| Compound | Symmetry | Case | Functional | Calculated band gap [eV] |
|---|---|---|---|---|
| SnPt3S4Se4 | No. 8 | sheet, thickness of 2 layers | DFT-LDA | 0.63 |
| Ru4Ir5 | No. 139 | - | r2SCAN meta-GGA | 0.00 |
| Sc2RuBi | P4/mmm | (110) surface, 9.2 Å film | HSE06 hybrid DFT | 0.00 |
| Ir2P3N | No. 4 | - | DFT-LDA | 0.56 |